{"compound": "amorphous ternary oxide containing indium and zinc in a mole ratio of 5 to 1", "system": "In atom (neighbours O at 2.07, 2.14, 2.16 and 2.33 Å; H at 1.81 Å; nearest metal Zn at 3.30 Å; 1.81 Å from the defect) at an O vacancy holding two H (charge +2; as one H on metal and a hydroxyl; the missing O was bonded to 3 In; nearest metals In at 1.9 Å, In at 2.2 Å, In at 2.7 Å, In at 3.1 Å and In at 3.3 Å)", "method": "HSE06 on r2SCAN geometries", "remark": "such values missed their lab check, which had only other elements; a learned potential made the glass", "¹¹⁵In NMR quadrupolar coupling parameter C_Q [MHz]": 161, "asymmetry parameter η of the electric field gradient tensor": 0.20}
{"compound": "amorphous ternary oxide containing indium and gallium in a mole ratio of 2 to 1", "system": "In atom (bonded to 6 O; 3.13 Å from the defect) at interstitial H (charge -1; as a hydroxyl; nearest metals In at 2.5 Å, Ga at 2.7 Å, In at 2.8 Å, In at 2.8 Å and Ga at 2.9 Å)", "method": "HSE06 on r2SCAN geometries", "remark": "such values missed their lab check, which had only other elements; a learned potential made the glass; it may ionize in a larger cell; metals trap two of the electrons, and in HSE06 such forms are almost never as stable as charge +1; includes a lasting rearrangement of the glass", "¹¹⁵In NMR quadrupolar coupling parameter C_Q [MHz]": -179}
{"compound": "amorphous ternary oxide containing indium and zinc in a mole ratio of 2 to 1", "system": "In atom (with a share of the trapped electrons; neighbours O at 2.15, 2.15, 2.19 and 2.59 Å; nearest metal In at 2.78 Å; 3.63 Å from the defect) at interstitial H (charge -1; as a hydroxyl; nearest metals Zn at 2.4 Å, In at 2.5 Å, Zn at 2.8 Å, Zn at 2.8 Å and Zn at 2.9 Å)", "method": "r2SCAN meta-GGA", "remark": "such values missed their lab check, which had only other elements; a learned potential made the glass; it may ionize in a larger cell; metals trap two of the electrons, and in HSE06 such forms are almost never as stable as charge +1; includes a lasting rearrangement of the glass", "¹¹⁵In NMR quadrupolar coupling parameter C_Q [MHz]": -384, "asymmetry parameter η of the electric field gradient tensor": 0.56}
{"compound": "amorphous ternary oxide containing indium and zinc in a mole ratio of 1 to 2", "system": "In atom (bonded to 5 O; 3.85 Å from the defect) at an O vacancy (charge 0; the missing O was bonded to 2 In and 1 Zn; nearest metals Zn at 1.6 Å, In at 1.7 Å, In at 1.8 Å, In at 3.3 Å and Zn at 3.6 Å)", "method": "HSE06 on r2SCAN geometries", "remark": "such values missed their lab check, which had only other elements; a learned potential made the glass", "¹¹⁵In NMR quadrupolar coupling parameter C_Q [MHz]": 210}
{"compound": "a-In–Ga–Zn–O with cation ratio In:Ga:Zn = 2:3:1", "system": "In atom (with a share of the trapped electrons; neighbours O at 2.12, 2.12, 2.13 and 2.16 Å; nearest metal Ga at 3.07 Å; 2.04 Å from the defect) at an O vacancy (charge 0; the missing O was bonded to 2 In and 2 Ga; nearest metals Ga at 1.6 Å, In at 2.0 Å, In at 2.2 Å, Ga at 2.2 Å and Zn at 3.5 Å)", "method": "r2SCAN meta-GGA", "remark": "such values missed their lab check, which had only other elements; a learned potential made the glass", "¹¹⁵In NMR quadrupolar coupling parameter C_Q [MHz]": -161, "asymmetry parameter η of the electric field gradient tensor": 0.58}
{"compound": "amorphous ternary oxide containing indium and gallium in a mole ratio of 3 to 1", "system": "In atom (bonded to 5 O; 2.92 Å from the defect) at interstitial H (charge +1; as a hydroxyl; nearest metals Ga at 2.5 Å, In at 2.6 Å, In at 2.9 Å, In at 3.0 Å and In at 3.1 Å)", "method": "HSE06 on r2SCAN geometries", "remark": "such values missed their lab check, which had only other elements; a learned potential made the glass", "¹¹⁵In NMR quadrupolar coupling parameter C_Q [MHz]": 142}
{"compound": "amorphous ternary oxide containing indium and zinc in a mole ratio of 1 to 1", "system": "In atom (bonded to 6 O; 3.70 Å from the defect) at an O vacancy holding two H (charge 0; as two H on metals; the missing O was bonded to 2 In and 2 Zn; nearest metals Zn at 2.0 Å, In at 2.1 Å, Zn at 2.5 Å, In at 2.7 Å and In at 3.4 Å)", "method": "HSE06 on r2SCAN geometries", "remark": "such values missed their lab check, which had only other elements; a learned potential made the glass; the structure isn't a minimum in HSE06", "¹¹⁵In NMR quadrupolar coupling parameter C_Q [MHz]": 167}
{"compound": "a-In–Ga–Zn–O with cation ratio In:Ga:Zn = 3:1:2", "system": "In atom (with a share of the trapped electrons; neighbours O at 2.18, 2.24 and 2.33 Å; nearest metal Zn at 3.04 Å; 1.95 Å from the defect) at an O vacancy holding one H (charge -1; as H on metal; the missing O was bonded to 3 In; nearest metals In at 1.9 Å, In at 2.2 Å, In at 2.2 Å, Zn at 3.5 Å and Zn at 3.5 Å)", "method": "r2SCAN meta-GGA", "remark": "such values missed their lab check, which had only other elements; a learned potential made the glass; it may ionize in a larger cell; metals trap two of the electrons, and in HSE06 such forms are almost never as stable as charge +1; includes a lasting rearrangement of the glass", "¹¹⁵In NMR quadrupolar coupling parameter C_Q [MHz]": 179, "asymmetry parameter η of the electric field gradient tensor": 0.51}
{"compound": "In2O3 with an amorphous structure", "system": "In atom (bonded to 5 O; 3.94 Å from the defect) at an O vacancy holding two H (charge 0; as two H on metals; the missing O was bonded to 4 In; nearest metals In at 2.1 Å, In at 2.2 Å, In at 2.4 Å, In at 2.9 Å and In at 3.9 Å)", "method": "LAK on r2SCAN geometries", "remark": "such values missed their lab check, which had only other elements; a learned potential made the glass; the sign means little, as η is near 1", "¹¹⁵In NMR quadrupolar coupling parameter C_Q [MHz]": -159}
{"compound": "amorphous In-Ga-Zn oxide (In:Ga:Zn = 4:1:1)", "system": "In atom (bonded to 6 O; 3.89 Å from the defect) at an O vacancy (charge +2; the missing O was bonded to 3 In and 1 Ga; nearest metals Ga at 2.3 Å, In at 2.6 Å, In at 2.6 Å, In at 2.6 Å and Zn at 2.7 Å)", "method": "r2SCAN meta-GGA", "remark": "such values missed their lab check, which had only other elements; a learned potential made the glass", "¹¹⁵In NMR quadrupolar coupling parameter C_Q [MHz]": -264, "asymmetry parameter η of the electric field gradient tensor": 0.87}
{"compound": "a-In–Ga–Zn–O with cation ratio In:Ga:Zn = 3:2:1", "system": "In atom (bonded to 6 O; 3.64 Å from the defect) at an O vacancy holding one H (charge +1; as H on metal; the missing O was bonded to 1 In, 1 Ga and 1 Zn; nearest metals Ga at 1.8 Å, In at 2.1 Å, Zn at 2.3 Å, Ga at 3.1 Å and In at 3.7 Å)", "method": "LAK on r2SCAN geometries", "remark": "such values missed their lab check, which had only other elements; a learned potential made the glass", "¹¹⁵In NMR quadrupolar coupling parameter C_Q [MHz]": -89}
{"compound": "a-In–Ga–Zn–O with cation ratio In:Ga:Zn = 3:1:1", "system": "In atom (bonded to 5 O; 3.61 Å from the defect) at interstitial H (charge +1; as a hydroxyl; nearest metals Ga at 2.4 Å, Zn at 2.4 Å, Zn at 2.7 Å, In at 3.0 Å and In at 3.2 Å)", "method": "r2SCAN meta-GGA", "remark": "such values missed their lab check, which had only other elements; a learned potential made the glass", "¹¹⁵In NMR quadrupolar coupling parameter C_Q [MHz]": -328, "asymmetry parameter η of the electric field gradient tensor": 0.36}
{"compound": "amorphous In-Ga-Zn oxide (In:Ga:Zn = 1:4:1)", "system": "In atom (with a share of the trapped electrons; neighbours O at 2.10, 2.14, 2.21 and 2.57 Å; nearest metal Ga at 2.67 Å; 1.56 Å from the defect) at an O vacancy with one H 2.0 Å away (charge -1; as H on metal; the missing O was bonded to 1 In and 2 Ga; the metals nearest to the vacant site are Ga at 1.5 Å, In at 1.6 Å, Ga at 2.3 Å, Ga at 3.3 Å and Zn at 3.6 Å)", "method": "LAK on r2SCAN geometries", "remark": "such values missed their lab check, which had only other elements; a learned potential made the glass; metals trap two of the electrons, and in HSE06 such forms are almost never as stable as charge +1", "¹¹⁵In NMR quadrupolar coupling parameter C_Q [MHz]": -306, "asymmetry parameter η of the electric field gradient tensor": 0.42}
{"compound": "InGaZnO4 with an amorphous structure", "system": "In atom (bonded to 5 O; 3.93 Å from the defect) at an O vacancy with one H 2.3 Å away (charge -1; as H on metal; the missing O was bonded to 1 In and 2 Ga; the metals nearest to the vacant site are Ga at 1.5 Å, Zn at 1.6 Å, Zn at 2.3 Å, Ga at 2.5 Å and Ga at 3.0 Å)", "method": "LAK on r2SCAN geometries", "remark": "such values missed their lab check, which had only other elements; a learned potential made the glass; metals trap two of the electrons, and in HSE06 such forms are almost never as stable as charge +1", "¹¹⁵In NMR quadrupolar coupling parameter C_Q [MHz]": 209}
{"compound": "a-In–Ga–Zn–O with cation ratio In:Ga:Zn = 5:1:6", "system": "In atom (with a share of the trapped electrons; neighbours O at 2.10, 2.11, 2.23 and 2.25 Å; nearest metal In at 2.88 Å; 2.35 Å from the defect) at an O vacancy with one H 2.5 Å away (charge -1; as H on metal; the missing O was bonded to 3 In; the metals nearest to the vacant site are In at 1.9 Å, In at 2.2 Å, In at 2.4 Å, In at 2.5 Å and Ga at 3.6 Å)", "method": "HSE06 on r2SCAN geometries", "remark": "such values missed their lab check, which had only other elements; a learned potential made the glass; it may ionize in a larger cell; metals trap two of the electrons, and in HSE06 such forms are almost never as stable as charge +1; includes a lasting rearrangement of the glass", "¹¹⁵In NMR quadrupolar coupling parameter C_Q [MHz]": 281, "asymmetry parameter η of the electric field gradient tensor": 0.43}
{"compound": "amorphous ternary oxide containing indium and gallium in a mole ratio of 1 to 1", "system": "In atom (bonded to 6 O; 3.56 Å from the defect) at an O vacancy holding one H (charge -1; as H on metal; the missing O was bonded to 1 In and 3 Ga; nearest metals In at 1.5 Å, Ga at 1.7 Å, Ga at 2.1 Å, Ga at 2.7 Å and Ga at 3.0 Å)", "method": "r2SCAN meta-GGA", "remark": "such values missed their lab check, which had only other elements; a learned potential made the glass; metals trap two of the electrons, and in HSE06 such forms are almost never as stable as charge +1; includes a lasting rearrangement of the glass", "¹¹⁵In NMR quadrupolar coupling parameter C_Q [MHz]": 172, "asymmetry parameter η of the electric field gradient tensor": 0.68}